Zr on Si's site near the interface of orthorhombic Hf0.5Zr0.5O2(100) on amorphous SiO2, 5.9 Å into the amorphous SiO2 from interface 1, at a site bonded to 4 O by DFT-r2SCAN (remark: one site in one model; shallow levels aren't counted) → stable charge across the gap of orthorhombic Hf0.5Zr0.5O2 0.00 e